RuSiP3O11 [#167], at 300 K by r2SCAN meta-GGA → median free path of the heat carriers 45 nm, median speed of heat-carrying phonons 3.4 km/s, median τ of heat-carrying phonons 15 ps
Cu2HgSiTe2Se2 [Fmm2], at 300 K by r2SCAN+rVV10 → median free path of the heat carriers 10 nm, median speed of heat-carrying phonons 1.5 km/s, median τ of heat-carrying phonons 7.4 ps
antifluorite Na2S [Fm-3m], at 300 K by r2SCAN meta-GGA → median free path of the heat carriers 17 nm, median speed of heat-carrying phonons 3.1 km/s, median τ of heat-carrying phonons 4.9 ps
Bi2GeO5 [Cmc21], at 300 K by r2SCAN meta-GGA → median free path of the heat carriers 6.2 nm, median speed of heat-carrying phonons 1.9 km/s, median τ of heat-carrying phonons 4.1 ps
SrPS4 [#2], at 300 K by r2SCAN+rVV10 → median free path of the heat carriers 13 nm, median speed of heat-carrying phonons 2.5 km/s, median τ of heat-carrying phonons 5.3 ps
SrTiGe2O7 [#5], at 600 K by r2SCAN meta-GGA → median free path of the heat carriers 4.5 nm, median speed of heat-carrying phonons 2.9 km/s, median τ of heat-carrying phonons 1.4 ps
BeS [#160], at 300 K by r2SCAN meta-GGA → median free path of the heat carriers 190 nm, median speed of heat-carrying phonons 4.8 km/s, median τ of heat-carrying phonons 36 ps
Zn2P2S7 [#5], at 300 K by r2SCAN meta-GGA → median free path of the heat carriers 94 nm, median speed of heat-carrying phonons 2.7 km/s, median τ of heat-carrying phonons 31 ps
NaGdSe2 [#166], at 300 K by r2SCAN+rVV10 → median free path of the heat carriers 21 nm, median speed of heat-carrying phonons 1.7 km/s, median τ of heat-carrying phonons 12 ps
Mn3PtS8 [#166], at 600 K by r2SCAN+rVV10 → median free path of the heat carriers 63 nm, median speed of heat-carrying phonons 2.8 km/s, median τ of heat-carrying phonons 17 ps
Mn5Ge2 [#72], at 300 K by r2SCAN meta-GGA → median free path of the heat carriers 11 nm, median speed of heat-carrying phonons 2.3 km/s, median τ of heat-carrying phonons 4.3 ps
CsAuSe3 [#15], at 300 K by r2SCAN+rVV10 → median free path of the heat carriers 6.1 nm, median speed of heat-carrying phonons 1.2 km/s, median τ of heat-carrying phonons 4.5 ps
La2PtO4 [#64], at 600 K by r2SCAN meta-GGA → median free path of the heat carriers 8.1 nm, median speed of heat-carrying phonons 2.6 km/s, median τ of heat-carrying phonons 3.3 ps
BiScSe3 [#160], at 600 K by r2SCAN+rVV10 → median free path of the heat carriers 23 nm, median speed of heat-carrying phonons 1.8 km/s, median τ of heat-carrying phonons 11 ps
Pd3V2S8 [#164], at 300 K by r2SCAN+rVV10 → median free path of the heat carriers 45 nm, median speed of heat-carrying phonons 1.6 km/s, median τ of heat-carrying phonons 24 ps
CaLaFeTiO6 [Pc], at 300 K by r2SCAN+U → median free path of the heat carriers 32 nm, median speed of heat-carrying phonons 3.5 km/s, median τ of heat-carrying phonons 9.8 ps
ScAsO3 [#160], at 300 K by r2SCAN meta-GGA → median free path of the heat carriers 91 nm, median speed of heat-carrying phonons 2.9 km/s, median τ of heat-carrying phonons 31 ps
Gd2SnI2 [#164], at 600 K by r2SCAN+rVV10 → median free path of the heat carriers 16 nm, median speed of heat-carrying phonons 1.4 km/s, median τ of heat-carrying phonons 11 ps
ZnIrTaO6 [#102], at 300 K by r2SCAN meta-GGA → median free path of the heat carriers 39 nm, median speed of heat-carrying phonons 2.8 km/s, median τ of heat-carrying phonons 11 ps
K2NaGaAs2 [#72], at 300 K by r2SCAN+rVV10 → median free path of the heat carriers 19 nm, median speed of heat-carrying phonons 1.9 km/s, median τ of heat-carrying phonons 8.6 ps
SrSbF5 [#57], at 300 K by r2SCAN meta-GGA → median free path of the heat carriers 3.7 nm, median speed of heat-carrying phonons 1.7 km/s, median τ of heat-carrying phonons 2.2 ps
CsGdCdTe3 [#63], at 300 K by r2SCAN+rVV10 → median free path of the heat carriers 15 nm, median speed of heat-carrying phonons 1.3 km/s, median τ of heat-carrying phonons 12 ps
SrGe2P2 [P42mc], at 600 K by r2SCAN meta-GGA → median free path of the heat carriers 15 nm, median speed of heat-carrying phonons 2.7 km/s, median τ of heat-carrying phonons 4.0 ps
InNbO4 [#30], at 600 K by r2SCAN meta-GGA → median free path of the heat carriers 16 nm, median speed of heat-carrying phonons 3.0 km/s, median τ of heat-carrying phonons 4.8 ps